First-principles data

At the PBEsol on HSE06 geometries level, the (Ge_Al + B_Al) complex in wurtzite aluminum nitride (charge 0, spin 1/2, about C1 symmetry, nucleus: Al with 4 N at 1.85 to 1.90 Å, 3.24 Å from the atom with the most spin) (remark: this charge is never the stable one) shows a ²⁷Al quadrupolar coupling constant of 1.97 MHz and a spin density integrated over the atom's Voronoi cell of 0.021 electrons.
According to PBEsol on HSE06 geometries, the (Zr_Al + Ge_Al) complex in corundum (alumina) (charge +1, spin 1/2, about C3 symmetry, nucleus: Al with 6 O at 1.82 to 2.03 Å, 3.76 Å from the atom with the most spin, mean of 3 alike) (remark: this charge is never the stable one) has a ²⁷Al quadrupolar coupling constant of 3.58 MHz and a spin density integrated over the atom's Voronoi cell of 0.003 electrons.